ordered Rb0.5Na1.5S (space group C2/m); HSE06; calculated smallest valence-to-conduction band separation at the same k-point: 2.89 eV; calculated E_g (with SOC): 2.89 eV
LaMnPN (space group P4/nmm); r²SCAN; μ_Mn: 1.91 Bohr magnetons; μ_P: -0.04 Bohr magnetons
CsCu2BrCl2 (space group P21/m); HSE06; calculated smallest valence-to-conduction band separation at the same k-point: 3.42 eV; calculated E_g (with SOC): 3.40 eV
Sr2CaNbO6 (space group P21/c); r²SCAN; magnetic moment per atom: 0.1 μB/atom
VMnGa2 (space group P4/mmm); r²SCAN; abs(C_Q) for Mn: 46.5 MHz; frequency of the uppermost Mn NQR line: 13.9 MHz; electric field gradient (EFG) V_zz at gallium nuclei: -6.15 ×10²¹ V/m²; EFG asymmetry (Ga): 0.00; abs(C_Q) for Ga: 25.4 MHz; frequency of the uppermost Ga NQR line: 12.7 MHz
Tl2BaThSe4 (space group P2/m); r2SCAN+rVV10; E_above_hull: 53 meV/atom; E_coh: 4.52 eV/atom; mass density: 6.88 g cm⁻³; ΔE_f with SOC: -1.471 eV/atom
CaRh5Sb2 (space group Immm); r²SCAN (remark: metallic, and in good metals electrons carry most of the heat); K/μ: 3.07; longitudinal wave velocity: 4.76 km s⁻¹; sound velocity v_T (shear mode): 2.27 km s⁻¹; average sound velocity: 2.55 km s⁻¹; characteristic Debye temperature Θ: 288 K; theoretical minimum κ_L: 0.75 W m-1 K-1
Zn2MnTaO6 (space group P1); r2SCAN+U; largest sphere-integrated spin magnetisation: 3.33 Bohr magnetons